## CaMnRuO6 (space group P312, trigonal), calculated at 300 K
r2SCAN+U results
remark: metallic, and in good metals electrons carry most of the heat; the lattice part leaves out scattering by electrons, so may be too high
lattice thermal conductivity along the a axis within a single 100 nm grain: 4.7 W m⁻¹ K⁻¹
b-axis κph within one 100 nm crystallite: 4.7 W m⁻¹ K⁻¹
intragranular κ_lat along the c axis (grain size 100 nm): 2.3 W m⁻¹ K⁻¹

## Sr4Bi2O (space group I4mm, tetragonal), hole transport
r2SCAN+SOC results
remark: The undoped crystal's own electrons and holes change the coefficient by 10 μV/K or more up to 10¹⁸ per cm³ at 900 K, and the second set's often at heavier doping and lower temperature too. Those values hang on the gap, and on giving electrons and holes the same relaxation time. r2SCAN usually makes a gap too narrow. HSE06 gives these bands a gap of 0.88 eV
maximum PF/τ at 300 K with a Seebeck coefficient of at least 100 μV/K in magnitude: 5.0 ×10¹⁰ W/(m K² s)

## weberite-type Sm3TaO7 (space group C222_1, orthorhombic), calculated at 300 K
DFT (r2SCAN) results
lattice thermal conductivity (kL): 3.1 W m⁻¹ K⁻¹
phonon thermal conductivity of the isotopically pure crystal: 3.1 W m⁻¹ K⁻¹
phonon thermal conductivity for a grain size of 100 nm: 2.2 W m⁻¹ K⁻¹
lattice thermal diffusivity αL: 1.3 mm²/s
isochoric heat capacity Cv: 2.35 MJ/(m³ K)
anharmonic phonon line width in % of frequency (heat-capacity-weighted average): 3.2

## AgNi2VS4 (space group P-42m), at 600 K
DFT (r2SCAN) results
ω at 50% κph accumulation (100 nm grains): 32 1/cm
ω at 90% κph accumulation (100 nm grains): 96 1/cm